DFT results

| Formula | Space group | Case | Functional | Result |
|---|---|---|---|---|
| AgHf | - | (001) slab, about 13 Å thick, with Ta for the outermost Hf | DFT (PBEsol) | average nearest-neighbor distance 2.820 angstrom; distance between the outermost atomic planes 10.82 angstrom; substituent–host nearest-neighbor distance in the film 2.782 angstrom |
| ZrHfN2O(100) slab | I4mm, No. 107 | 8.0 Å film | MACE-MPA-0 (machine-learned potential) | surface energy σ 1.1 J m-2 |
| Zr2PS2 | R-3m, No. 166 | - | HSE06+D3(BJ) | computed energy gap 0.0 eV |
| ordered SrNiSn1.75Si0.25 | Cm, No. 8 | - | SOGGA11 | DOS near E_F (about ±0.4 eV) 0.484 states/eV per atom |